Calculated properties

r2SCAN+rVV10 gives Ga-P co-doped m-Hf0.5Zr0.5O2 (P21/c), 6.25 cat% Ga and 6.25 cat% P (fully relaxed, single Hf14Zr14Ga2P2O64 SQS) an effective coordination number of P of 4.0, a mean bond length of P of 1.552 Å, an effective coordination number of O of 2.9 and a mean bond length of O of 2.036 Å.